{"formula": "CoNi2Pd", "sg": "P4/mmm", "xc": "PBEsol", "magnetocrystalline anisotropy constant K (K > 0 for an easy axis) [MJ/m³]": -0.486, "m_L (most magnetic element) [Bohr magnetons]": 0.078, "Hill-averaged Poisson ratio": 0.312, "polycrystalline longitudinal elastic wave velocity v_l [km/s]": 5.839, "polycrystalline shear wave velocity [km/s]": 3.050, "Debye temperature derived from elastic moduli [K]": 449.8}
{"formula": "CoAu3", "sg": "I4/mmm", "xc": "LDA", "remark": "not the ground state", "magnetocrystalline anisotropy constant K (K > 0 for an easy axis) [MJ/m³]": 0.727, "m_L (most magnetic element) [Bohr magnetons]": 0.072, "Hill-averaged Poisson ratio": 0.420, "polycrystalline longitudinal elastic wave velocity v_l [km/s]": 3.671, "polycrystalline shear wave velocity [km/s]": 1.360, "Debye temperature derived from elastic moduli [K]": 185.9}
{"formula": "CoNi2Zn", "sg": "P4/mmm", "xc": "LDA", "magnetocrystalline anisotropy constant K (K > 0 for an easy axis) [MJ/m³]": -0.136, "m_L (most magnetic element) [Bohr magnetons]": 0.079, "Hill-averaged Poisson ratio": 0.350}
{"formula": "CrNi2Ga", "sg": "P4/mmm", "xc": "LDA", "magnetocrystalline anisotropy constant K (K > 0 for an easy axis) [MJ/m³]": -0.887, "m_L (most magnetic element) [Bohr magnetons]": 0.003, "Hill-averaged Poisson ratio": 0.327, "polycrystalline longitudinal elastic wave velocity v_l [km/s]": 5.914, "polycrystalline shear wave velocity [km/s]": 3.002, "Debye temperature derived from elastic moduli [K]": 445.9}
{"formula": "Mn₂FeSn₃", "sg": "Cmmm, no. 65", "xc": "LDA", "magnetocrystalline anisotropy constant K (K > 0 for an easy axis) [MJ/m³]": 0.274, "m_L (most magnetic element) [Bohr magnetons]": 0.049, "Hill-averaged Poisson ratio": 0.265, "polycrystalline longitudinal elastic wave velocity v_l [km/s]": 5.343, "polycrystalline shear wave velocity [km/s]": 3.020, "Debye temperature derived from elastic moduli [K]": 388.9}
{"formula": "FeAgCu₂", "sg": "I4̄m2, no. 119", "xc": "LDA", "magnetocrystalline anisotropy constant K (K > 0 for an easy axis) [MJ/m³]": 2.022, "m_L (most magnetic element) [Bohr magnetons]": 0.082, "Hill-averaged Poisson ratio": 0.365, "polycrystalline longitudinal elastic wave velocity v_l [km/s]": 4.963, "polycrystalline shear wave velocity [km/s]": 2.287, "Debye temperature derived from elastic moduli [K]": 332.1}
{"formula": "Ag₂Co₅Cu", "sg": "Cmmm, no. 65", "xc": "LDA", "magnetocrystalline anisotropy constant K (K > 0 for an easy axis) [MJ/m³]": 1.206, "m_L (most magnetic element) [Bohr magnetons]": 0.107, "Hill-averaged Poisson ratio": 0.345, "polycrystalline longitudinal elastic wave velocity v_l [km/s]": 5.457, "polycrystalline shear wave velocity [km/s]": 2.656, "Debye temperature derived from elastic moduli [K]": 391.6}
{"formula": "Fe₂Mn", "sg": "P3̄m1, no. 164", "xc": "LDA", "magnetocrystalline anisotropy constant K (K > 0 for an easy axis) [MJ/m³]": 0.195, "m_L (most magnetic element) [Bohr magnetons]": 0.043, "Hill-averaged Poisson ratio": 0.325, "polycrystalline longitudinal elastic wave velocity v_l [km/s]": 6.571, "polycrystalline shear wave velocity [km/s]": 3.342, "Debye temperature derived from elastic moduli [K]": 513.1}
{"formula": "MnPdGa2", "sg": "P4/mmm", "xc": "PBEsol", "remark": "not the ground state", "magnetocrystalline anisotropy constant K (K > 0 for an easy axis) [MJ/m³]": 1.533, "m_L (most magnetic element) [Bohr magnetons]": 0.019, "Hill-averaged Poisson ratio": 0.329, "polycrystalline longitudinal elastic wave velocity v_l [km/s]": 5.055, "polycrystalline shear wave velocity [km/s]": 2.553, "Debye temperature derived from elastic moduli [K]": 358.2}
{"formula": "NbMn2Fe", "sg": "P4/mmm", "xc": "PBEsol", "magnetocrystalline anisotropy constant K (K > 0 for an easy axis) [MJ/m³]": -1.371, "m_L (most magnetic element) [Bohr magnetons]": 0.046, "Hill-averaged Poisson ratio": 0.342, "polycrystalline longitudinal elastic wave velocity v_l [km/s]": 6.226, "polycrystalline shear wave velocity [km/s]": 3.050, "Debye temperature derived from elastic moduli [K]": 440.6}
{"formula": "CrCoFe6", "sg": "I4/mmm", "xc": "LDA", "remark": "doubtful", "magnetocrystalline anisotropy constant K (K > 0 for an easy axis) [MJ/m³]": -0.044, "m_L (most magnetic element) [Bohr magnetons]": 0.041, "Hill-averaged Poisson ratio": 0.321, "polycrystalline longitudinal elastic wave velocity v_l [km/s]": 6.616, "polycrystalline shear wave velocity [km/s]": 3.398, "Debye temperature derived from elastic moduli [K]": 517.9}
{"formula": "CuCo2Ni", "sg": "I-4m2", "xc": "LDA", "magnetocrystalline anisotropy constant K (K > 0 for an easy axis) [MJ/m³]": -0.197, "m_L (most magnetic element) [Bohr magnetons]": 0.074, "Hill-averaged Poisson ratio": 0.316, "polycrystalline longitudinal elastic wave velocity v_l [km/s]": 6.230, "polycrystalline shear wave velocity [km/s]": 3.233, "Debye temperature derived from elastic moduli [K]": 496.2}